Computed values

crystal  space group  method  remark  energy of mixing ΔE_mix (reference states: LaAg₄In and LaAu₄In, both in space group F4̄3m) [meV atom⁻¹]
orthorhombic LaAg₂Au₂In  Imm2, no. 44  WC  doubtful: it includes the strain energy of another functional's geometry  -27.10